Calculated properties

r2SCAN meta-GGA run on Sc2HfZr2Co2 (P1, #1), +1% uniaxial strain parallel to [100] finished: strain energy = 0.665 meV atom⁻¹, σ_uniaxial (tensile > 0) = 0.951 GPa
HSE06 hybrid DFT run on Au6In2SnSb (P-6m2, #187) finished: density of states within about 0.2 eV of the Fermi energy = 0.380 states/eV per atom
optB86b-vdW run on MnNi5Ga4 (P4/mmm, #123) finished: density of states within about 0.2 eV of the Fermi energy = 0.520 states/eV per atom, electron spin polarization in an energy window around EF = -8.48 %, largest atomic spin magnetic moment = 3.361 μB
r2SCAN meta-GGA run on 4H-germanium carbide (P63mc, #186), uniaxially strained by -4.5% along [0001], zero transverse strain finished: electron effective mass = 0.33 m₀
r2SCAN meta-GGA run on MnPd8 (I4/mmm, #139), -0.5% (110) biaxial strain finished: unit cell dimension a = 8.306 angstrom, length of lattice vector c = 3.877 angstrom, crystallographic density Dx = 11.25 g/cm³, average nearest-neighbour interatomic distance = 2.734 angstrom, minimum first-shell distance around Pd = 2.728 angstrom, maximum first-shell bond length around palladium = 2.803 angstrom
Vashishta (force field) run on coesite (silicon dioxide), -1% (100) biaxial strain finished: strain energy = 0.705 meV atom⁻¹, average in-plane normal stress (+ tensile, − compressive) = -0.966 GPa
LDA+U run on LiMgFeO3 (Imm2, #44), -1.5% uniaxial strain parallel to [001] finished: largest atomic spin magnetic moment = 3.979 μB
DFT (PBEsol) run on Ni4CuSn (C2/m, #12) finished: density of states within about 0.2 eV of the Fermi energy = 0.821 states/eV per atom
PET-OMAD-S (machine-learned potential) run on Zr4MoN4 (I4/m, #87) finished: cell volume per atom = 12.4 A^3/atom
r2SCAN50 run on Ba2SiO4 (barium orthosilicate) (P21/m, #11) finished: theoretical band gap = 9.14 eV
r2SCAN+D3(BJ) run on HfNbPtS6 (P3m1, #156), +2% uniaxial strain parallel to [11-20] finished: mean strain normal to the load axis = -0.515 %
HSE06+D3(BJ) run on MoW3S7Te (P3m1) finished: theoretical lowest direct band-gap energy E_dir = 1.307 eV
rev-vdW-DF2 run on Ag2HgGeSe3Te (Cm) (remark: doubtful: it includes the strain energy of another functional's geometry) finished: formation energy from the elements = -0.11 eV atom⁻¹
DFT (PBEsol) run on ErLuNi2Ga4 (Amm2, #38) finished: density of states within about 0.2 eV of the Fermi energy = 1.254 states/eV per atom, electron spin polarization in an energy window around EF = -66.37 %, largest atomic spin magnetic moment = 2.597 μB
DFT (PBEsol) run on TiPtNi2Ge2 (P4mm, #99) finished: density of states within about 0.2 eV of the Fermi energy = 1.074 states/eV per atom, arithmetic mean of the Voigt and Reuss shear moduli = 35.74 GPa, polycrystalline Young's modulus (Hill) = 100.6 GPa, elastic stiffness c11 = 218.8 GPa, elastic stiffness c12 = 145.6 GPa, elastic stiffness c13 = 161.8 GPa
rev-vdW-DF2 run on GeSeTe (P3m1) finished: crystallographic density Dx = 6.294 g/cm³, average nearest-neighbour interatomic distance = 2.797 angstrom, unit cell dimension a = 4.018 angstrom, length of lattice vector c = 5.269 angstrom, avg. NN distance at the Ge site (6 neighbors) = 2.812 angstrom; vs observed: GeSeTe (β): density 5.2 g/cm³ (phase obtained by shock compression)